{"formula": "stannite Cu2CdGeSe4", "sg": "I-42m", "xc": "optB88-vdW", "calculated electronic gap between occupied and empty levels [eV]": 0.000}
{"formula": "S1 Se1 Zr1", "sg": "P-6m2", "case": "I_Se defect, 1/8 substitution", "xc": "PBE+D3(BJ)", "substitutional energy [eV]": -0.41}
{"formula": "BaSrBi", "sg": "Imm2", "xc": "DFT (PBE)", "remark": "doubtful", "G_Hill [GPa]": 14.95, "polycrystalline Young's modulus (Hill) [GPa]": 36.83, "Poisson's ratio from the Hill-averaged bulk and shear moduli": 0.232, "aggregate compressional wave velocity V_P [km/s]": 2.779, "transverse acoustic velocity v_T in polycrystalline form [km/s]": 1.642, "Debye temperature (elastic) [K]": 154.2}
{"formula": "WAs2", "sg": "C2/m", "xc": "DFT (PBEsol)", "remark": "doubtful: it includes the strain energy of another functional's geometry", "enthalpy of formation [eV/atom]": -0.05}
{"formula": "W2Mo2S3Se5", "sg": "Pm", "case": "neutral S vacancy (site 1 of 3), 24-atom cell, from the pure elements", "xc": "PET-OMAD-S+D3(BJ) (machine-learned potential)", "formation enthalpy [eV]": 3.86}
{"formula": "Mg3CdO4", "sg": "Pm-3m", "case": "neutral Mg-on-Cd antisite, 32-atom cell", "xc": "HSE06@PBE", "calculated widest band gap in the vicinity of the Fermi level [eV]": 2.845, "calculated electronic gap between occupied and empty levels [eV]": 2.845}
{"formula": "Mo1 S8 W3", "sg": "P-6m2", "case": "Ta_W defect (site 1 of 2), 11.1% Ta-doped", "xc": "PBE+D3(BJ)", "remark": "doubtful", "net spin magnetization integrated over the cell [μB]": 0.230, "largest atomic spin magnetic moment [μB]": 0.048}
{"formula": "Zn2SSe", "sg": "R3m", "case": "In substituting for Zn (next to 3 S and 1 Se), 1 in 14", "xc": "r2SCAN meta-GGA", "largest atomic spin magnetic moment [μB]": 0.247}
{"formula": "In6P2As3Sb", "sg": "Cm", "xc": "GFN1-xTB (tight binding)", "cell volume per atom [Å3/atom]": 28.4}
{"formula": "O4 Ru1 Ta1", "sg": "Cmmm", "case": "(1 0 0) slab, 12.8-Å-thick slab", "xc": "DFT (PBE)", "mean density of states in a window of roughly ±0.2 eV centred on E_F [states/eV per atom]": 0.657}
{"formula": "Hf1 Nb1 Si8 Ti2 Zr4", "sg": "Pm", "xc": "PET-OMAD-S (machine-learned potential)", "bulk elastic modulus [GPa]": 144}
{"formula": "C1 Si1", "sg": "Cmc21", "case": "at a (10-10) biaxial strain of -1%", "xc": "revPBE", "calculated widest band gap in the vicinity of the Fermi level [eV]": 2.190, "calculated electronic gap between occupied and empty levels [eV]": 2.190, "observed": "unstrained C1 Si1 (6H): band gap 3.02 eV (below 5 K)"}
{"formula": "Al1 Ga1 Mg1 O4", "sg": "R3m", "case": "Li_i^{0} defect, 28-atom simulation cell, with respect to the elemental phases", "xc": "DFT (PBEsol)", "formation enthalpy [eV]": 1.29}
{"formula": "N1 W1", "sg": "P63mc", "case": "v_N^{0} defect, calculated in a cell of 36 atoms", "xc": "DFT (PBE)", "mean density of states in a window of roughly ±0.4 eV centred on E_F [states/eV per atom]": 0.674}
{"formula": "Bi2 Co1 O6 Sn1", "sg": "R3", "xc": "DFT (PBE)", "remark": "doubtful", "calculated widest band gap in the vicinity of the Fermi level [eV]": 0.537}
{"formula": "HgZnS2", "sg": "P3m1", "case": "(11-20) surface, 3.9 Å film", "xc": "DFT (PBE)", "ionization potential (IP) [eV]": 6.08}